[DFT (PBEsol)] SrRh2P2 (space group P3_221), iron at the rhodium position (site 2 of 2), 1/12 substitution: substitution energy E_sub = 0.67 eV
[DFT-LDA] selenium monosulfide (SeS) (space group P2_12_12_1), chlorine at the sulfur position (site 2 of 2), 1/16 substitution (remark: doubtful: it includes the strain energy of another functional's geometry): substitution energy E_sub = 0.31 eV
[MACE-MPA-0 (machine-learned potential)] RuPt2NiAl4 (space group I4/mmm), gold at the nickel position, 1/4 substitution: substitution energy E_sub = 0.78 eV
[PBEsol+D3(BJ)] AsP, Pb substituting for As in a sheet, 1 in 16 (remark: doubtful: it includes the strain energy of another functional's geometry): substitution energy E_sub = 1.14 eV